First-principles data

Task: estimate the PBEsol result for the (100) monoclinic Au6In2Sn surface in C2/m (8.7 Å thick film).
Answer: average nearest-neighbor distance 2.763 angstrom, extent of the slab's atomic coordinates along the surface normal 7.481 angstrom and separation of the closest pair of atoms 2.706 angstrom

Q: What does r²SCAN+D3(BJ) give for a freestanding sheet of monoclinic ordered W0.6Mo0.4S1.2Se0.8 in Cm (N = 2 layers)?
A: The average nearest-neighbor distance is 2.432 angstrom, the geometric thickness (center to center of the outermost atoms) is 9.945 angstrom and the mean layer spacing is 6.370 angstrom.

Q: What does r2SCAN give for the (100) surface of CsTlCu2Cl4 in I222 (14.7 Å film)?
A: The average nearest-neighbor distance is 2.423 angstrom, the extent of the slab's atomic coordinates along the surface normal is 13.88 angstrom and the separation of the closest pair of atoms is 2.109 angstrom.

Task: estimate the HSE06+D3 result for a freestanding sheet of monoclinic AsP5 in Cm (N = 2 layers).
Answer: average nearest-neighbor distance 2.238 angstrom, geometric thickness (center to center of the outermost atoms) 8.372 angstrom and mean layer spacing 5.349 angstrom

Q: What does PBEsol give for the (010) monoclinic BaZnIn surface in C2/m (7.5 Å thick film)?
A: The average nearest-neighbor distance is 2.919 angstrom, the extent of the slab's atomic coordinates along the surface normal is 5.491 angstrom and the separation of the closest pair of atoms is 2.533 angstrom.

Q: What does r2SCAN give for the (100) surface of Ti5InBi2 in I4/mcm (10.6 Å film)?
A: The average nearest-neighbor distance is 2.795 angstrom, the extent of the slab's atomic coordinates along the surface normal is 9.287 angstrom and the separation of the closest pair of atoms is 2.716 angstrom.

Task: estimate the PBEsol result for a (001) film of VMo (about 12 Å thick ({100} on the underlying cubic axes), with W for the outermost Mo).
Answer: average nearest-neighbor distance 2.581 angstrom, geometric thickness (center to center of the outermost atoms) 10.28 angstrom and separation between a replacement atom and the closest atom in the rest of the thin film 2.535 angstrom

Q: What does PBEsol give for the (001) monoclinic Mg5Ga2 surface in C2/c (11.3 Å thick film)?
A: The average nearest-neighbor distance is 2.788 angstrom, the extent of the slab's atomic coordinates along the surface normal is 9.744 angstrom and the separation of the closest pair of atoms is 2.721 angstrom.

Task: estimate the PBEsol result for a thin film exposing the (110) face of Mn2FeGa (approximately 8 Å thick, with Al on the outermost Ga sites) (remark: doubtful).
Answer: average nearest-neighbor distance 2.383 angstrom, geometric thickness (center to center of the outermost atoms) 6.345 angstrom and separation between a replacement atom and the closest atom in the rest of the thin film 2.456 angstrom

Task: estimate the HSE06+D3 result for a freestanding sheet of monoclinic ordered In0.25Ga0.75Se0.875S0.125 in Cm (N = 2 layers).
Answer: average nearest-neighbor distance 2.459 angstrom, geometric thickness (center to center of the outermost atoms) 13.70 angstrom and mean layer spacing 8.374 angstrom

Task: estimate the PBEsol result for the (10-10) trigonal MnIr3Al2 surface in P-3m1 (14.7 Å thick film).
Answer: average nearest-neighbor distance 2.523 angstrom, extent of the slab's atomic coordinates along the surface normal 13.33 angstrom and separation of the closest pair of atoms 2.403 angstrom

Task: estimate the r2SCAN result for the (101) tetragonal NiAu4Ag surface in P4/mmm (11.1 Å thick film).
Answer: average nearest-neighbor distance 2.707 angstrom, extent of the slab's atomic coordinates along the surface normal 10.33 angstrom and separation of the closest pair of atoms 2.564 angstrom

Q: What does PBEsol give for a (101) film of Mn3N2 (about 11 Å thick, with Cd for the outermost Mn)?
A: The average nearest-neighbor distance is 1.945 angstrom, the geometric thickness (center to center of the outermost atoms) is 12.25 angstrom and the separation between a replacement atom and the closest atom in the rest of the thin film is 2.786 angstrom.

Q: What does PBEsol give for a (010) film of Pd8AgZn2 (about 10 Å thick (on the ordered crystal's own axes), with Ni for the outermost Pd)?
A: The average nearest-neighbor distance is 2.513 angstrom and the geometric thickness (center to center of the outermost atoms) is 9.774 angstrom.

Q: What does PBEsol give for the (010) surface of Cu2In2Sb in C2/m (11.5 Å film)?
A: The average nearest-neighbor distance is 2.527 angstrom, the extent of the slab's atomic coordinates along the surface normal is 9.341 angstrom and the separation of the closest pair of atoms is 2.341 angstrom.

Task: estimate the PBEsol result for a thin film exposing the (100) face of CaNi2Ga2 (approximately 8 Å thick, with Eu on the outermost Ca sites).
Answer: average nearest-neighbor distance 2.444 angstrom, geometric thickness (center to center of the outermost atoms) 6.397 angstrom and separation between a replacement atom and the closest atom in the rest of the thin film 2.953 angstrom